We ran r²SCAN+rVV10 on ZnBeTe2 [P-4m2, No. 115] and found that its mean atomic volume is 25.3 Å³/atom. We ran HSE06 on Bi12SnO20 [I23] and found that its theoretical Eg^dir is 4.04 eV, its ρ_calc is 9.00 g/cm³ and its formation energy with respect to competing phases is 23 meV/atom. We ran r²SCAN+rVV10 on Rb2ErCl5 [Pnma, No. 62] (remark: 4f moments left out) and found that its net spin moment is 0.00 μB per atom. When SrNiAl4Si2 [R-3m, No. 166] is calculated with r2SCAN, the bulk modulus B0 is 77 GPa. We ran evGW0 on CsRbCdSnTe4 [Fdd2, No. 43] and found that its theoretical energy gap is 2.19 eV. We ran r²SCAN+rVV10 on As2SeS2 [Pmn21, No. 31] and found that its exfoliation energy normalised by in-plane area is 16.3 meV Å⁻². We ran Boltzmann equation in PET-MAD, on a structure that the potential relaxed and DFT didn't on YScNi2SnTe [P-4m2] (temperature: 300) and found that its ratio of coherences' conductivity κC to total lattice thermal conductivity at 300 K (Boltzmann equation, machine-learned force field) is 6.69 %, its 4-phonon scattering normalised by total scattering for heat-transporting modes at 300 K (phonon Boltzmann equation, MLFF) is 14.7 %, its phonon mean-free-path at a normalised accumulated thermal conductivity of 0.5 at 300 K (Peierls–Boltzmann equation, ML interatomic potential) is 10.5 nm, its lattice thermal conductivity along the a axis at 300 K from the Boltzmann transport equation with a machine learning interatomic potential is 2.63 W/(m·K), its κph,b (300 K, MLIP + BTE) is 2.63 W/(m·K) and its MLIP-based BTE lattice thermal conductivity along c at 300 K is 2.09 W/(m·K). When CsHgGaTe3 [C2/c, No. 15] (temperature: 300) is calculated with Boltzmann equation in r²SCAN+rVV10, the direction-averaged lattice contribution to the thermal conductivity at 300 K from Boltzmann transport theory at the r2SCAN level is 0.30 W/(m·K), the smallest eigenvalue of the κL tensor at 300 K (r2SCAN-BTE) is 0.19 W/(m·K), the highest-to-lowest directional ratio of lattice thermal conductivity κl at 300 K obtained by solving the BTE with r2SCAN force constants is 1.93, the mean relative phonon linewidth at 300 K (dispersion-corrected r2SCAN) is 6.4 % and the relative coherence contribution to the lattice thermal conductivity at 300 K (dispersion-corrected r2SCAN) is 43 %. We ran r2SCAN on ZnV4O11 [C2/m, No. 12] and found that its ΔHf is -2.37 eV per atom. When PrRu2Si2 [I4/mmm, No. 139] is calculated with Meep, on r²SCAN, the dense-line contrast of the mask is 98.5 % and the mask-induced best-focus difference between two pitches is 6.2 nm. We ran r²SCAN+DMFT at 600 K with a fixed double counting on CoNi3 [P63/mmc] (double counting: fixed, bands: r2scan, kelvin: 600) and found that its relative change in resistivity for a tenfold reduction in the assumed scattering rate is 27 % and its electronic thermal conductivity κe in the paramagnetic state at 600 K from DMFT is 35.3 W/(m·K). When Cs2CdGeTe4 [Fddd, No. 70] is calculated with HSE06, the theoretical energy gap is 1.59 eV.